First-principles data

| Formula | Symmetry | Theory | Result |
|---|---|---|---|
| Tl3Ba2NpS6 | C2/m | r2SCAN+rVV10 shifted to the HSE06 gap | theoretical optical absorption onset relative to E_g 0.11 eV; direct absorption onset at α = 10 μm⁻¹ 2.33 eV; absorption coefficient at 589 nm from direct transitions 3.8 per μm; ideal solar cell efficiency for a 0.5 μm thick absorber with direct absorption only 27.3 % |
| triclinic C10H18Cu3N4O16P4 | P-1, #2 | r2SCAN+rVV10 | shortest H–O distance 0.97 Å; shortest N–H distance 1.03 Å; shortest H–C distance 1.07 Å; shortest N–C distance 1.33 Å; shortest C–O distance 1.43 Å; shortest P–O distance 1.52 Å |
| Lu2CH2 | P-3m1 | DFT (r2SCAN) | volume 12.5 Å3/atom |
| orthorhombic LiTl2SrBr5 | Cmc21, #36 | r2SCAN+rVV10 | ΔH_f -1.60 eV/atom |